hybrid DFT (HSE06) run on m-ZrO2, Cl–La defect pair (Cl_O–La_Zr), charge -1, spin 1/2, on the O site with 3 Zr at a mean 2.09 Å, about C1 symmetry, nucleus: Zr with 7 O at 2.06 to 2.30 Å, 3.09 Å from the atom with the most spin (remark: hardly checked against measurements for such a metal; much of the isotropic part may be the PAW potential's error; the isotropic part is numerically unsure by about 3 MHz; the orbital term is left out, and may be large; the isotropic part lacks core polarization) finished: isotropic ⁹¹Zr hyperfine coupling a = 30.0 MHz
r²SCAN on HSE06 geometries run on HfZrO4 (Pc), Ta on Hf's site next to a vacancy of O, polar orthorhombic phase, Hf and Zr in alternate (001) planes, charge 0, spin 1/2, on the O site with 2 Hf and 2 Zr at a mean 2.19 Å, about C1 symmetry, nucleus: Zr with 6 O at 2.07 to 2.21 Å, 3.32 Å from the atom with the most spin (remark: hardly checked against measurements for such a metal; the isotropic part is numerically unsure by about 3 MHz; the isotropic part lacks core polarization; in a test radical the isotropic part was over 25% off the all-electron value) finished: isotropic ⁹¹Zr hyperfine coupling a = 11.0 MHz
DD-PBE0 on HSE06 geometries run on ZrSiO4 (I41/amd), vacancy of Zr, charge -1, spin 1/2, about C1 symmetry, nucleus: Zr with 8 O at 2.11 to 2.29 Å, 4.22 Å from the atom with the most spin (remark: this charge is never the stable one; the state is in doubt; the isotropic part is numerically unsure by about 3 MHz; the isotropic part lacks core polarization) finished: isotropic ⁹¹Zr hyperfine coupling a = 0.77 MHz
r²SCAN on HSE06 geometries run on baddeleyite-type HfO2, In–Zr defect pair (In_Hf–Zr_Hf), charge +1, spin 1, about C1 symmetry, nucleus: Zr with 7 O at 2.04 to 2.22 Å, part of the defect, 2.15 Å from the atom with the most spin (remark: the isotropic part is numerically unsure by about 3 MHz; the isotropic part lacks core polarization; in a test radical the isotropic part was over 25% off the all-electron value) finished: isotropic ⁹¹Zr hyperfine coupling a = 4.83 MHz